Computed values

SrPtP$_{2}$ (No. 10), on the lattice of SrPtAs2
functional: PET-OMAD-S (machine-learned potential)
lowest optical phonon frequency at Γ (imaginary shown as negative): 69.17 1/cm

inverse spinel Zn$_{2}$SnO$_{4}$ (No. 74)
functional: DFT-PBEsol
lowest optical phonon frequency at Γ (imaginary shown as negative): 73.51 1/cm
mean phonon thermal conductivity κ$_{ph}$ at a temperature of 300 K: 12.29 W/m·K
average κ$_{L}$ at 300 K (isotopically pure): 12.51 W/m·K

V$_{2}$Ni (No. 69)
functional: DFT (r2SCAN)
lowest optical phonon frequency at Γ (imaginary shown as negative): 144.5 1/cm

Ge7Si (Cm), +4.5% shear strain between [100] and [010]
functional: MACE-MPA-0 (machine-learned potential)
lowest optical phonon frequency at Γ (imaginary shown as negative): 68.61 1/cm